Simulation summary

Calculations on hexagonal BaSrS2 [#194] with HSE06 yield a theoretical E_g (direct) of 3.56 eV and a theoretical band-gap energy (incl. SOC) of 3.10 eV.
With r²SCAN, we obtain for orthorhombic Ba3InAlGe2 [#44] an interband imaginary permittivity ε″ at 0.5 eV of 6.6, an interband imaginary permittivity ε″ at 0.75 eV of 7.1, an interband imaginary permittivity ε″ at 1 eV of 12, an interband imaginary permittivity ε″ at 1.25 eV of 11, an interband imaginary permittivity ε″ at 1.5 eV of 12 and an interband imaginary permittivity ε″ at 2 eV of 15.